[r2SCAN+rVV10 on rescaled rev-vdW-DF2 geometries] Sc substituting for one Si atom at a depth of 2.6 Å in Si-terminated RhSi(011) (MnP structure), lattice parameters b < a < c (remark: the same calculation in rev-vdW-DF2 missed its lab check on pure metals): substitutional formation energy E_form (Sc supplied by solid scandium, Si removed to solid silicon) = 0.16 eV, segregation energy E_seg with respect to the same type of site at a depth of 4.2 Å (negative if this site is favoured) = -0.93 eV
[rev-vdW-DF2] Pd in place of one Mo atom 1.2 Å below the Si-terminated hexagonal MoSi2(10-11) surface (remark: this method missed its lab check on pure metals): substitutional formation energy E_form (Pd supplied by solid palladium, Mo removed to solid molybdenum) = 0.45 eV, segregation energy E_seg with respect to the same type of site at a depth of 4.6 Å (negative if this site is favoured) = -0.89 eV
[BEEF-vdW on rescaled rev-vdW-DF2 geometries] Cu(111) with one Cu atom 4.1 Å below the surface replaced by Rh (remark: the same calculation in rev-vdW-DF2 missed its lab check on pure metals): substitutional formation energy E_form (Rh supplied by solid rhodium, Cu removed to solid copper) = -0.14 eV
[PBEsol on r2SCAN geometries] gallium in place of an tungsten atom in amorphous W₅₀Si₂₀N₃₀, avg. over sites (remark: not checked against measurements; a learned potential made the glass; the glass settled further at some sites): energy of substitution with Ga and W chemical potentials taken from the bulk elements = 0.99 eV
[r2SCAN+rVV10 on rescaled rev-vdW-DF2 geometries] niobium replacing one host atom in the outermost plane of the titanium (0001) surface (remark: the same calculation in rev-vdW-DF2 missed its lab check on pure metals; magnetic, but relaxed without spin): substitutional formation energy E_form (Nb supplied by solid niobium, Ti removed to solid titanium) = 0.29 eV
[BEEF-vdW on rescaled rev-vdW-DF2 geometries] Nb-doped ferromagnetic Ni(111) (one Ni site substituted, 4.0 Å below the surface) (remark: the same calculation in rev-vdW-DF2 missed its lab check on pure metals): Nb_Ni defect formation energy (μ_Nb from solid Nb, μ_Ni from ferromagnetic bulk Ni) = -0.65 eV
[RPBE on r2SCAN geometries] palladium in place of an titanium atom in amorphous Ru₅₀Ti₅₀, avg. over sites (remark: not checked against measurements; a learned potential made the glass; only 1 site gave a value): energy of substitution with Pd and Ti chemical potentials taken from the bulk elements = 0.49 eV
[rev-vdW-DF2] Mo(100) with one Mo atom 3.0 Å below the surface replaced by Sc (remark: this method missed its lab check on pure metals): substitutional formation energy E_form (Sc supplied by solid scandium, Mo removed to solid molybdenum) = -0.25 eV, segregation energy E_seg with respect to the same type of site at a depth of 4.6 Å (negative if this site is favoured) = -0.57 eV
[PBEsol on r2SCAN geometries] Au on W's site in amorphous Ru46W28N26, mean over sites (remark: not checked against measurements; a learned potential made the glass; only 2 sites gave a value): energy of substitution with Au and W chemical potentials taken from the bulk elements = 2.16 eV
[rev-vdW-DF2] substitutional Cu at the Si site 5.1 Å below the Si/Ti-terminated Ti₅Si₃(0001) surface (remark: this method missed its lab check on pure metals): substitutional formation energy E_form (Cu supplied by solid copper, Si removed to solid silicon) = 2.12 eV
[BEEF-vdW on rescaled rev-vdW-DF2 geometries] arsenic replacing one titanium atom 1.3 Å below the silicon-terminated (021) face of C49-TiSi₂, a shortest, c intermediate, b longest axis, As relaxes off-site (remark: the same calculation in rev-vdW-DF2 missed its lab check on pure metals; the real surface would probably be partly covered by its own adatoms; metastable, as the impurity lies lower away from the site): formation energy of substitutional As at the Ti site relative to AsH₃(g) − 3/2 H₂(g) and Ti(s) = 1.74 eV
[rev-vdW-DF2] single Ga_Si defect 0.4 Å beneath the Si-terminated ZrSi₂(021) surface, lattice parameters c < a < b (remark: this method missed its lab check on pure metals): formation energy of substitutional Ga at the Si site relative to GaH₃(g) − 3/2 H₂(g) and Si(s) = -1.41 eV, segregation energy E_seg with respect to the same type of site at a depth of 5.3 Å (negative if this site is favoured) = -0.17 eV
[RPBE on rescaled rev-vdW-DF2 geometries] Pt in place of one Si atom 0.7 Å below the Si/Ti-terminated TiSi(210) surface, axes b < c < a (remark: the same calculation in rev-vdW-DF2 missed its lab check on pure metals): substitutional formation energy E_form (Pt supplied by solid platinum, Si removed to solid silicon) = 0.05 eV, segregation energy E_seg with respect to the same type of site at a depth of 5.0 Å (negative if this site is favoured) = -0.31 eV
[RPBE on r2SCAN geometries] Ge on Hf's site in amorphous Hf41Si11N48, mean over sites (remark: not checked against measurements; a learned potential made the glass): energy of substitution with Ge and Hf chemical potentials taken from the bulk elements = 3.37 eV
[RPBE on r2SCAN geometries] potassium in place of an tungsten atom in amorphous W₃₉Si₂₃N₃₈, avg. over sites (remark: not checked against measurements; a learned potential made the glass): energy of substitution with K and W chemical potentials taken from the bulk elements = 2.73 eV
[RPBE on rescaled rev-vdW-DF2 geometries] single H impurity on a lattice site in the uppermost plane of the stepped (211) surface of Ir, including vacancy formation, with H sitting at the side of the vacancy (remark: the same calculation in rev-vdW-DF2 missed its lab check on pure metals): defect formation energy of substitutional H at Ir site, referenced to gaseous ½ H₂ and elemental solid Ir = -0.18 eV, segregation energy E_seg with respect to the same type of site at a depth of 4.6 Å (negative if this site is favoured) = -2.09 eV